First-principles data

TiCeGe in P4/nmm, tetragonal, (1 0 0)-oriented surface, film thickness 6.0 Å by GGA-PBEsol => net moment 0.4 μB/atom
ordered InAs₀.₅Sb₀.₅ in P4/nmm, tetragonal, (1 0 1)-oriented surface, film thickness 8.5 Å by HSE => work function 4.1 eV
SnTe3 in P4/nmm by PBEsol+D3 => density of states within about 0.2 eV of the Fermi level 0.458 states/eV per atom
SnAgAu₄, thin film exposing the (010) face, slab thickness of about 13 Å, indexed in the ordered cell, Au atoms nearest the surface replaced with In by GGA-PBEsol => density of states within about 0.2 eV of the Fermi level 0.329 states/eV per atom
NaK₂SbO₄ in I4̄, tetragonal, neutral Sb vacancy, 32-atom supercell by r2SCAN+D3(BJ) => net spin moment of the cell 5 μB, largest spin moment on one atom 1.196 μB
Sn₃Pd₄ScBa₂ in P4̄m2, tetragonal, neutral Pd vacancy (site 3 of 3), 30-atom supercell by mTASK => density of states within about 0.4 eV of the Fermi level 0.534 states/eV per atom
TiNiAl5 in P4/mmm, Pt substituting for Ni, 1 in 4 by r²SCAN => substitution energy -0.9 eV
CoK₂CsO₂ in I4/mmm, tetragonal, neutral O vacancy, 30-atom supercell, referenced to the pure elements by GGA-PBEsol => defect formation energy 5.6 eV